At the BEEF-vdW level, the neutral Na vacancy in orthorhombic CsNa2H2F in Immm, no. 71 (supercell of 30 atoms) (remark: doubtful: the moment doesn't fit the electron count, so bands are partly filled on this k-mesh) shows a total spin moment per cell of 0.835 μB and a largest local spin magnetic moment μ_spin of 0.047 μB.
At the sX-LDA level, Pt incorporated on the Cu sublattice in orthorhombic copper metasilicate (CuSiO3) in Pmma, no. 51 (1 out of 6) (remark: not the ground state) shows a calculated E_LUMO − E_HOMO of 4.464 eV, a total spin moment per cell of 5 μB and a largest local spin magnetic moment μ_spin of 0.837 μB.